According to rev-vdW-DF2, Nb₃Se₂ [I4/mmm, no. 139] (+3% biaxial strain in (001), no Poisson relaxation) has a DOS within ~0.2 eV of EF of 0.493 states/eV per atom, a strain-induced change in total energy of 36.01 meV atom⁻¹ and an average of the two in-plane principal stresses (tension taken as positive) of 9.419 GPa.

At the GGA-PBEsol level, HgNa₂SiS₃Se [Cm, no. 8] shows a ⟨dNN⟩ (Na site, 4-fold coordination) of 2.849 angstrom.